Calculated properties

| crystal | symmetry | theory | ⟨q_Bader⟩(Ba) [e] | ⟨q_Bader⟩(Ca) [e] | ⟨q_Bader⟩(Mg) [e] |
|---|---|---|---|---|---|
| Ba₂Ca₆Mg | C2/m | DFT-r2SCAN | 0.62 | 0.05 | -1.52 |